DFT results

Q: What does SCAN give for Ta4MoWC2N4 [Cm] (remark: doubtful: it includes the strain energy of another functional's geometry)?
A: The mixing energy relative to Ta2WCN2 and Ta2MoCN2 in the Amm2 structure is -0.007 meV/atom.